Calculated properties

A random O atom in amorphous In-Ga-Zn oxide (In:Ga:Zn = 4:1:1) (defect-free) was studied in LAK with a full core hole on r²SCAN geometries (remark: such values missed their lab check; a learned potential made the glass), where its site-averaged O K-edge XANES centroid (56 sites, range 528–548 eV, broadening 1 eV, aligned to the experimental ZnO peak) equals 538.30 eV, its spectral centre of mass of the O K-edge absorption (528 to 548 eV, 1 eV smearing, calibrated using the measured peak of ZnO, minimum among 56 sites) equals 537.65 eV, its O K-edge absorption centroid (528–548 eV, 1 eV broadening, calibrated to the measured ZnO peak, maximum over 56 sites) equals 538.94 eV, its O K-edge centroid scatter (1σ, 56 sites) equals 0.29 eV and its center of gravity of the O K-edge absorption between 528 and 548 eV, averaged over the 9 sites with 2 In and 1 Ga nearest neighbors (1 eV broadening, calibrated against the experimental ZnO peak) equals 538.34 eV.
A random O atom in amorphous In-Ga-O with In:Ga = 2:1 (no defects introduced) was studied in r²SCAN with half a core hole (remark: such values missed their lab check; a learned potential made the glass), where its O K-edge absorption centroid (528–548 eV, 1 eV broadening, calibrated to the measured ZnO peak, maximum over 64 sites) equals 539.25 eV, its O K-edge centroid scatter (1σ, 64 sites) equals 0.31 eV, its center of gravity of the O K-edge absorption between 528 and 548 eV, averaged over the 10 sites with 2 In and 1 Ga nearest neighbors (1 eV broadening, calibrated against the experimental ZnO peak) equals 538.72 eV, its center of gravity of the O K-edge absorption between 528 and 548 eV, averaged over the 10 sites with 2 In and 2 Ga nearest neighbors (1 eV broadening, calibrated against the experimental ZnO peak) equals 538.87 eV, its site-averaged O K-edge XANES centroid for O coordinated by 3 In (7 sites, range 528–548 eV, broadening 1 eV, aligned to the experimental ZnO peak) equals 538.40 eV and its center of gravity of the O K-edge absorption between 528 and 548 eV, averaged over the 18 sites with 3 In and 1 Ga nearest neighbors (1 eV broadening, calibrated against the experimental ZnO peak) equals 538.61 eV.
A random O atom in amorphous oxide with a metal composition of In:Ga:Zn = 4:2:3 (no defects introduced) was studied in r²SCAN with a full core hole (remark: such values missed their lab check; a learned potential made the glass), where its spectral centre of mass of the O K-edge absorption (528 to 548 eV, 1 eV smearing, calibrated using the measured peak of ZnO, minimum among 48 sites) equals 538.07 eV, its O K-edge absorption centroid (528–548 eV, 1 eV broadening, calibrated to the measured ZnO peak, maximum over 48 sites) equals 538.98 eV, its O K-edge centroid scatter (1σ, 48 sites) equals 0.23 eV, its center of gravity of the O K-edge absorption between 528 and 548 eV, averaged over the 4 sites with 2 In and 1 Ga nearest neighbors (1 eV broadening, calibrated against the experimental ZnO peak) equals 538.43 eV and its center of gravity of the O K-edge absorption between 528 and 548 eV, averaged over the 4 sites with 2 In and 1 Zn nearest neighbors (1 eV broadening, calibrated against the experimental ZnO peak) equals 538.48 eV.
A hydroxyl's O at interstitial H (charge +1) in amorphous In-Zn-O with In:Zn = 1:3 was studied in LAK with a full core hole on r²SCAN geometries (remark: such values missed their lab check; a learned potential made the glass; some sites include a lasting rearrangement of the glass), where its center of gravity of the O K-edge absorption between 528 and 548 eV, averaged over the 6 sites with 2 In and 1 Zn nearest neighbors (1 eV broadening, calibrated against the experimental ZnO peak) equals 539.40 eV, its center of gravity of the O K-edge absorption between 528 and 548 eV, averaged over the 4 sites with 1 In and 1 Zn nearest neighbors (1 eV broadening, calibrated against the experimental ZnO peak) equals 539.49 eV, its center of gravity of the O K-edge absorption between 528 and 548 eV, averaged over the 8 sites with 1 In and 2 Zn nearest neighbors (1 eV broadening, calibrated against the experimental ZnO peak) equals 539.29 eV, its site-averaged O K-edge XANES centroid for O coordinated by 3 Zn (12 sites, range 528–548 eV, broadening 1 eV, aligned to the experimental ZnO peak) equals 539.51 eV, its O K-edge onset shift relative to the same atom without the defect, averaged over 31 sites equals 1.82 eV and its shift in the O K-edge onset energy relative to the same atom in the defect-free structure, lowest value among 31 sites equals 1.26 eV.